{"formula": "HfO2 (amorphous, 6.7 surface OH per nm²)", "case": "N atom (in C4H13HfN2O; bonded to 2 C and Hf) of the adsorbed product of the step O-Hf(NMe2)3* + H2O → O-Hf(NMe2)2(OH)* + HNMe2 (earlier: Hf(NMe2)4 binds at O-H and loses NMe2 as HNMe2), surface concentration Γ = 0.84 nm⁻²", "xc": "PBEsol ΔSCF on r2SCAN+rVV10 geometries", "remark": "its lab check passed, but had no case like this; one small patch, and a learned potential made the glass; the product may have lower forms", "N 1s binding energy (referenced to the vacuum level of the adsorbate-free surface, calibrated to one measured line) [eV]": 402.56}
{"formula": "O vacancy with added S near the interface of SiO2 on the polar faces of 4H-SiC", "case": "0.9 Å into the amorphous SiO2 from interface 1, the Si face (0001) of 4H-SiC against SiO2", "xc": "HISS", "remark": "one site in one model; shallow levels aren't counted", "q (stable for all E_F in the 4H-SiC gap) [e]": 0.00}